tetragonal ZnSnO2 (P4mm) (at a pressure of 2 GPa) was studied in PBE+D3(BJ), where its computed energy band gap equals 1.13 eV.